First-principles data

Bi₂O₂(SO₄) (C2/c, monoclinic), neutral vacancy on the O sublattice (V_O), Wyckoff site 8f, x = 0.01, y = 0.25, z = 0.4, O-rich chemical potential by r2SCAN -> defect formation enthalpy ΔH_f 2.66 eV
SrPdIn (Pnma, orthorhombic), neutral vacancy on the In sublattice (V_In), In-rich growth conditions by r2SCAN -> defect formation enthalpy ΔH_f 1.72 eV
calcite-type vanadium(III) borate (R3̄c, rhombohedral), neutral vacancy on the O sublattice (v_O), O-rich growth conditions by r2SCAN+U -> defect formation enthalpy ΔH_f 6.79 eV
Cu2In2Te3S (C2), neutral Cu vacancy, Cu-rich by r2SCAN+rVV10 -> defect formation enthalpy ΔH_f 0.24 eV